Computed values

1. ordered Ga0.25Al0.75P (space group P-43m), interstitial Ta atom, ordered compound, μi set to the pure elements: rev-vdW-DF2 with HSE06 band edges (remark: a lower state may be missing; not checked against measurements) defect formation energy at mid-gap 3.57 eV, ground-state defect charge for EF − EV = Eg/2 1 e
2. ordered Mg0.25Zn0.75Se (space group P-43m), interstitial Au atom, ordered compound, μi set to the pure elements: HSE06 (remark: a lower state may be missing; not checked against measurements) defect formation energy at mid-gap 1.84 eV, ground-state defect charge for EF − EV = Eg/2 1 e, energy of formation for net charge +1 with the electron chemical potential at the VBM 0.52 eV, energy of formation for net charge -1 with the electron chemical potential at the VBM 5.55 eV